tetragonal Ba-Mg-Tl compound BaMgTl3 (I-4m2, no. 119); r2SCAN meta-GGA; density of states within about 0.2 eV of the Fermi energy: 0.364 states/eV per atom
YZrGe (P4/nmm); HSE06 hybrid DFT; density of states within about 0.2 eV of the Fermi energy: 0.512 states/eV per atom; polycrystalline shear modulus in the Voigt-Reuss-Hill approximation: 53.07 GPa; E_Hill: 132.6 GPa; single-crystal elastic constant C11: 145.8 GPa; single-crystal elastic constant C12: 67.96 GPa; single-crystal elastic constant C13: 46.47 GPa
tetragonal Mg-In compound MgIn (P4/mmm, no. 123); r2SCAN meta-GGA; density of states within about 0.2 eV of the Fermi energy: 0.352 states/eV per atom; mean Fermi velocity ⟨v_F⟩: 13.94 10⁵ m/s
hexagonal La2GaAl2Ge (lanthanum gallium aluminum germanide) (P-6m2, no. 187); vdW-DF2; density of states within about 0.2 eV of the Fermi energy: 0.457 states/eV per atom
trigonal ZrNb3C2N2 (P3m1, no. 156); BEEF-vdW; density of states within about 0.2 eV of the Fermi energy: 0.647 states/eV per atom
hexagonal TiCoGe (titanium cobalt germanide) (P-62m, no. 189), uniaxial strain ε = -2.4% along [11-20]; optB88-vdW; density of states within about 0.2 eV of the Fermi energy: 0.838 states/eV per atom; spin polarization near E_F: 5.44 %; max. atomic spin moment m_s: 0.118 μ_B
orthorhombic ordered LaAl0.5Ga0.5 (Amm2, no. 38); MS0; density of states within about 0.2 eV of the Fermi energy: 0.841 states/eV per atom; mean Fermi velocity ⟨v_F⟩: 2.299 10⁵ m/s
tetragonal BaMgPtGe2 (barium magnesium platinum germanide) (I-4m2, no. 119); r2SCAN meta-GGA; density of states within about 0.2 eV of the Fermi energy: 0.383 states/eV per atom; Drude plasma energy ħω_p averaged over directions: 4.112 eV; in-plane Drude plasma frequency: 4.227 eV; ħω_p,c: 3.870 eV; orientation-averaged ρλ product: 19.45 10⁻¹⁶ Ω m²; basal-plane ρλ: 17.91 10⁻¹⁶ Ω m²
L12 TiAl3; GW (G0W0@PBEsol); density of states within about 0.2 eV of the Fermi energy: 0.622 states/eV per atom; mean Fermi velocity ⟨v_F⟩: 5.235 10⁵ m/s
cubic NiSiGe (F-43m, no. 216); HSE06 hybrid DFT; density of states within about 0.2 eV of the Fermi energy: 0.256 states/eV per atom; mean Fermi velocity ⟨v_F⟩: 9.268 10⁵ m/s
Ga-III (I4/mmm); DFT (PBEsol); density of states within about 0.2 eV of the Fermi energy: 0.348 states/eV per atom; mean Fermi velocity ⟨v_F⟩: 17.28 10⁵ m/s; Drude plasma energy ħω_p averaged over directions: 12.68 eV; in-plane Drude plasma frequency: 12.49 eV; ħω_p,c: 13.06 eV; orientation-averaged ρλ product: 5.435 10⁻¹⁶ Ω m²
Ca3Cd (Pm-3m); PBEsol+D3(BJ); density of states within about 0.2 eV of the Fermi energy: 1.289 states/eV per atom
trigonal Zr2N (zirconium nitride) (P-31m, no. 162), at the lattice parameters of Zr2O; DFT (PBEsol); density of states within about 0.2 eV of the Fermi energy: 0.879 states/eV per atom
damiaoite (PtIn2), -2.4% equibiaxial strain in (111); DFT-LDA; density of states within about 0.2 eV of the Fermi energy: 0.366 states/eV per atom; mean Fermi velocity ⟨v_F⟩: 11.54 10⁵ m/s; strain energy per atom: 11.14 meV per atom; mean in-plane stress σ_∥ (positive = tensile): -3.599 GPa
trigonal Mn2Hg2SeTe3 (P3m1, no. 156); rSCAN (remark: not the ground state); density of states within about 0.2 eV of the Fermi energy: 0.040 states/eV per atom; spin polarization near E_F: 59.50 %; max. atomic spin moment m_s: 4.441 μ_B
Ru2CoAl4 (R-3m), +1% uniaxial strain along [11-20]; DFT (PBEsol); density of states within about 0.2 eV of the Fermi energy: 0.509 states/eV per atom; strain energy per atom: 0.887 meV per atom; uniaxial stress σ (positive in tension): 2.034 GPa